Simulation summary

ωB97M-V//ωB97X-D3(BJ) gives gaseous SnMe(NH2)2⁺ (cation of: diamido(methyl)tin) a GS spin multiplicity of 1.